Calculated properties

According to LDA, Ca3HgZn2Te6 in P3m1 has an enthalpy of formation of -0.76 eV atom⁻¹.
According to optB88-vdW, Pd2PtAl3 in P4/mmm has an enthalpy of formation of -0.88 eV atom⁻¹.
According to r²SCAN+D3(BJ), Cd<sub>2</sub>Mg<sub>2</sub>SSe<sub>3</sub> in Amm2, orthorhombic (remark: doubtful: it includes the strain energy of another functional's geometry) has an enthalpy of formation of -1.13 eV atom⁻¹.
At the LDA level, Sb<sub>2</sub>BiPTe<sub>2</sub>Se<sub>4</sub> in Cm, monoclinic shows an enthalpy of formation of -0.13 eV atom⁻¹.